When O(Si) in Si-I (charge +1, C2v symmetry, atom: the defect's O, with 2 Si as neighbours) is calculated with DFT-r2SCAN, the angle between two O–Si bonds at the central oxygen atom is 140 degrees.